| Compound | Space group | Case | Theory | Remark | Result |
|---|---|---|---|---|---|
| orthorhombic Al$_2$BP$_3$(100) surface | Imm2 | slab thickness = 3.6 Å | mTASK | - | E$_{vac}$ − E$_{VBM}$ 6.09 eV |
| trigonal SrZnBiH | P3m1 | - | r2SCAN+D4 | - | hole conductivity effective mass (directional harmonic mean) 0.100 m_0 |
| tetragonal WPtNi(110) surface | I4mm | slab thickness = 9.6 Å | vdW-DF3-opt2 | - | workfunction 5.14 eV |
| ErAg2In | Fm-3m | - | r2SCAN+SOC | - | average DOS within approximately ±0.2 eV of the Fermi level 1.192 states/eV per atom; largest atomic spin magnetic moment 2.681 μB; maximum magnitude of the site-projected orbital moment 1.090 μB |
| tetragonal TaFePt$_2$(100) surface | I4/mmm | slab thickness = 5.7 Å | HISS | doubtful | workfunction 5.03 eV |
| Zn5S3Se2 | Imm2 | (100) surface, 7.7 Å film | N12 | doubtful: it includes the strain energy of another functional's geometry | surface energy 0.34 J m⁻² |
| tetragonal Ba$_8$Sb$_5$Te | I$\bar{4}$ | - | DFT-r2SCAN | - | cell length a 10.52 angstrom; unit-cell parameter c 10.52 angstrom |
| Hf$_2$S$_3$ | - | slab model of the (010) surface, ca. 11 Å thick, outermost sulfur exchanged for selenium | DFT-PBEsol | - | average nearest-neighbor distance 2.485 angstrom; distance between the outermost atomic planes 9.340 angstrom; d$_{NN}$ between a substituted site and the rest of the film 2.552 angstrom |
| tetragonal Sc$_5$AuCu$_4$ | P4/mmm | - | DFT-HSE06 | doubtful: it includes the strain energy of another functional's geometry | heat of formation -0.39 eV/atom |
| Ni2AuCuPb4 | P2/m | - | DFT-PBEsol | - | volume per atom 20.3 Å3/atom |
| cubic RuPdGaAl | F$\bar{4}$3m | - | vdW-DF2 | - | average DOS within approximately ±0.4 eV of the Fermi level 0.471 states/eV per atom |
| zinc-blende HgSe | F-43m | Fe substituting for Hg, 1 in 27 | DFT-r2SCAN | - | cell length a 6.166 angstrom; average of the 4 shortest interatomic distances from the doping site 2.463 angstrom; relative change in mean atomic volume -0.929 % |
| Ca2Ag2Al3 | C2/m | Zn substituting for Ag, 1 in 12 | DFT-PBEsol | - | average DOS within approximately ±0.4 eV of the Fermi level 0.483 states/eV per atom |
| monoclinic SnGeZrF$_8$ | Cm | - | DFT-HSE06 | doubtful: it includes the strain energy of another functional's geometry | heat of formation -2.97 eV/atom |
| tetragonal MgIn$_8$ | I4/mmm | Zn dopant on a Mg site, 1/4 substitution | PET-MAD-S 1.6 (machine-learned potential) | doubtful: it relaxed to a cell whose proportions differ from the given one's by over 8% | ΔE$_{sub}$ 0.56 eV |
| orthorhombic Mg$_2$SiO$_4$ | Cmc2$_1$ | Re dopant on a Mg site (4-fold site), 1/12 substitution | DFT-PBEsol | - | ΔE$_{sub}$ 8.73 eV |